DFT results

Task: estimate the WC result for the (110) facet of thortveitite (scandium pyrosilicate) (15.2 Å film).
Answer: computed direct gap Eg,dir 4.129 eV

Task: estimate the AM05 result for the (11-20) facet of dibarium nitride in R-3m (7.9 Å film) (remark: doubtful: it includes the strain energy of another functional's geometry).
Answer: surface energy γ 0.47 J/m2

Q: What does r²SCAN give for the (10-10) facet of Sc2InN3 in P-3m1 (5.6 Å film)?
A: The computed energy gap is 0.00 eV.

Task: estimate the SevenNet-l3i5 (machine-learned potential) result for the neutral N self-interstitial in WMoN2 in Imm2 (32-atom cell, from the pure elements).
Answer: defect formation energy 1.73 eV

Q: What does SevenNet-l3i5 (machine-learned potential) give for a neutral Ta-site vacancy in TaMoCN in P3m1 (36-atom cell, from the pure elements)?
A: The defect formation energy is 1.59 eV.

Q: What does rSCAN give for a 2D sheet of Ga2TeSe in R3m (4 layers) (remark: doubtful)?
A: The ionisation energy is 4.41 eV.

Q: What does PBEsol give for the (10-10) facet of Sr4SSe3 in R-3m (3.8 Å film)?
A: The surface energy γ is 0.82 J/m2.

Q: What does PW91 give for TiTaV2O8 in P2/m (remark: doubtful: it includes the strain energy of another functional's geometry)?
A: The excess enthalpy over a mechanical mixture of P2/m TiV3O8 and P2/m TiTa3O8 is -53.30 meV per atom.

Q: What does PBEsol give for NaLiS2 in C2/m?
A: The electron band mass is 0.54 m_e.

Task: estimate the PBEsol result for a (001) slab of hafnium(IV) carbide (about 9 Å thick, with Ta for the outermost Hf) (remark: doubtful).
Answer: electron work function 3.93 eV

Task: estimate the MACE-MPA-0 (machine-learned potential) result for the (100) facet of CoSbO4 in I-4m2 (7.8 Å film).
Answer: surface energy γ 0.64 J/m2

Task: estimate the optB88-vdW result for HfZrCl8 in P2.
Answer: E_f -2.21 eV per atom

Task: estimate the TPSS result for a 2D sheet of Sn2SSe3 in Cm (3 layers).
Answer: computed direct gap Eg,dir 0.900 eV

Task: estimate the PBE result for As substituting for Ge in A15 Nb3Ge in Pm-3n (1 in 8) (remark: doubtful: the average over energy may be far from the value at the Fermi level itself, and can even change the other way).
Answer: average DOS within approximately ±0.4 eV of the Fermi level 0.991 states/eV per atom

Q: What does RPBE give for the (100) surface of TaNbAsP in Imm2 (10.1 Å film) (remark: doubtful: it includes the strain energy of another functional's geometry)?
A: The surface energy γ is 2.21 J/m2.

Task: estimate the PBE result for sudburyite (palladium monoantimonide) in P63/mmc.
Answer: average DOS within approximately ±0.2 eV of the Fermi level 0.426 states/eV per atom and mean magnitude of the group velocity on the Fermi surface 8.292 10⁵ m/s

Task: estimate the PBEsol result for the (110) facet of tetragonal AISe (6.6 Å film) (remark: doubtful: it includes the strain energy of another functional's geometry).
Answer: surface energy γ 0.37 J/m2

Task: estimate the PBE result for a neutral O-site vacancy (next to 1 Ir, 1 Ru and 1 W) in WRuIr2O8 in Cmmm (24-atom cell, from the pure elements).
Answer: defect formation energy 3.37 eV

Q: What does AM05 give for the (11-20) surface of SrZn2Sb2 in P-3m1 (4.5 Å film)?
A: The electron affinity is 2.61 eV.

Q: What does Buckingham (force field) give for the (001) facet of titanium(IV) oxide in Pnma (18.0 Å film)?
A: The surface energy γ is 0.74 J/m2.
As measured, TiO2 (rutile, P42/mnm) has a mean surface energy of 2.2 J/m² (anhydrous surface).

Task: estimate the PBEsol result for the (110) facet of ScTaGa2As2 in F222 (8.8 Å film).
Answer: avg. NN distance rNN 2.583 Å, film thickness t from the outermost nuclear positions 9.784 Å and shortest interatomic distance d_min 2.443 Å

Q: What does r²SCAN give for the (110) surface of Cs2SiF6 in Fm-3m (9.4 Å film)?
A: The electron affinity is 0.81 eV.

Task: estimate the MS2 result for SnGe2S4O2 in P1 (remark: doubtful: it includes the strain energy of another functional's geometry).
Answer: excess enthalpy over a mechanical mixture of C2 SnGe2O6 and C2 SnGe2S6 32.64 meV per atom

Task: estimate the PBE result for TaW3Si8 in Pmmm.
Answer: cell parameter a 3.240 Å, b-axis lattice constant 6.489 Å and unit-cell parameter c 7.952 Å

Task: estimate the PBE result for a substitutional Cl impurity at the N site (site 2 of 4) in W6MoN7 in P-6m2 (4.76% Cl).
Answer: average DOS within approximately ±0.4 eV of the Fermi level 0.500 states/eV per atom

Task: estimate the PBEsol result for Tl3VSeS3 in R3m.
Answer: calculated density 6.637 g/cm^3, avg. NN distance rNN 2.487 Å, cell parameter a 10.44 Å, unit-cell parameter c 6.675 Å, mean nearest-neighbor distance dNN(Se) 2.292 Å and mean nearest-neighbor distance dNN(S) 2.142 Å

Task: estimate the MEAM (force field) result for the (110) facet of nickel (18.4 Å film).
Answer: surface energy γ 2.18 J/m2
Experiment gives Ni (fcc, Fm-3m) a mean surface energy of 2.27 J/m² (best value, extrapolated to 0 K).

Task: estimate the WC result for the (110) facet of HfMoN2O2 in C2/m (11.2 Å film) (remark: doubtful: it includes the strain energy of another functional's geometry).
Answer: surface energy γ 0.56 J/m2

Task: estimate the r²SCAN+rVV10 result for MgSn5O6 in Cm (remark: doubtful: it includes the strain energy of another functional's geometry).
Answer: E_f -1.59 eV per atom

Q: What does PBE give for the (110) facet of Na2HgO2 in I4/mmm (9.8 Å film)?
A: The surface energy γ is 0.22 J/m2.

Task: estimate the r²SCAN result for a neutral Ti-on-W antisite defect in Ti3WC2 in Ima2 (24-atom cell, from the pure elements).
Answer: defect formation energy -1.01 eV

Q: What does PBE0@PBE give for a neutral Mg-site vacancy (6-fold site) in Mg3H2Cl4 in I4/mmm (36-atom cell)?
A: The computed energy separation between the highest filled and lowest empty states is 3.859 eV, the M_tot per cell is 2 μB and the maximum local spin moment is 0.244 μB.